Computed values

r2SCAN+rVV10 predicts that the (11-20) surface of ScSbTe3 (space group R3m) has a surface energy of 0.64 J/m2.